| Formula | Space group | Case | Functional | Net spin on all the Ca atoms [electrons] | Net spin on all the Ga atoms [electrons] | Net spin on all the O atoms [electrons] |
|---|---|---|---|---|---|---|
| beta-Ga2O3 | C2/m | Ca on Ga's site next to a vacancy of O, charge +3, spin 1, on the Ga site with 4 O at a mean 1.84 Å and the O site with 3 Ga at a mean 1.91 Å, about C1 symmetry | hybrid DFT (HSE06) | -0.01 | -0.04 | 2.05 |